Computed values

According to r²SCAN, interstitial O at the coincidence interface of tetragonal MoSi2(110) with β-Si3N4(0001) (one solute atom per 0.53 nm², with Si3N4 strained 3.1% and 2.8% to fit a 3:1 surface-cell match at 29.9° rotation) (remark: not checked against measurements; an idealized interface, with no sites tried inside the Si3N4; the fracture surfaces are metastable; includes a transfer of charge that parted faces wouldn't have) has a free surface segregation energy, bulk MoSi2 interstitial site → Si3N4 fracture surface (negative when surface-bound) of -1.74 eV.